Computed values

formula & system & theory & remark & result \\
\hline
SiHCl3 adsorbed on Ni-terminated δ-Ni2Si(100) (axes b < a < c) precovered with 22.9 Ni per nm² & 1.05 nm² cell & rev-vdW-DF2 & this method missed its lab check on clean surfaces; an adsorbed state may be short-lived; it may split as it lands & surface binding energy of the adsorbate, E$_{b}$ (negative if bound) -0.98 eV \\
an intermediate of the gas-phase ligand exchange NbF5 + In(CH3)3 → Nb(CH3)F4 + In(CH3)2F & singlet, with both the old and the new bonds & PBE0-D3(BJ)//ωB97X-D3(BJ) & not checked against measurements & ΔH_298 with respect to the isolated reactants -52.6 kJ/mol \\